[SevenNet-l3i5 (machine-learned potential)] CoPd2Si6 (P-3m1) (remark: doubtful: it relaxed to a cell whose proportions differ from the given one's by over 8%): K0 = 129 GPa
[PET-OMAD-S (machine-learned potential)] Li2ZrMoO6 (R3): K0 = 101 GPa
[PET-MAD-S 1.6+D3(BJ) (machine-learned potential)] Sc5InN6 (C2/m): K0 = 199 GPa
[PET-OMat-S (machine-learned potential)] MoRu2IrO8 (Cmm2): K0 = 233 GPa
[SevenNet-0 (machine-learned potential)] Ag2Au2SSe (Amm2): K0 = 30 GPa
[PET-MAD-S 1.6 (machine-learned potential)] KNaTiF6 (F-43m): K0 = 38 GPa
[MACE-MPA-0 (machine-learned potential)] In2Al4PAs5 (Cm): K0 = 71 GPa
[CHGNet 0.3.0 (machine-learned potential)] Li2VNbO6 (R-3), on the lattice of Li2TaNbO6: K0 = 55 GPa
[PET-OMat-S (machine-learned potential)] WMoN2 (P3m1): K0 = 368 GPa
[MACE-MPA-0 (machine-learned potential)] AuBiP2O7 (C2): K0 = 60 GPa
[MACE-MPA-0 (machine-learned potential)] TiC (Fm-3m), on the lattice of VC: K0 = 425 GPa; vs measured: unstrained TiC (Fm-3m): bulk modulus 240.1 GPa
[DFT-PBE] La2Si2O7 (Fd-3m): K0 = 191 GPa